r2SCAN meta-GGA run on tetragonal Cu15Zn4Si (P4/mmm) finished: volume per atom = 12 Å3/atom
r2SCAN meta-GGA run on tetragonal ScNi4Sn6 (I-42m) finished: Ni–Sn nearest-neighbor distance = 2.51 Å, Sc–Sn nearest-neighbor distance = 3.06 Å
r2SCAN meta-GGA run on hexagonal NbCoZn (P-62m) finished: Co–Zn nearest-neighbor distance = 2.43 Å, Nb–Co nearest-neighbor distance = 2.62 Å
r2SCAN meta-GGA run on rhombohedral Ba2SrPd9 (R-3m) finished: DOS(EF) = 0.79 per eV per atom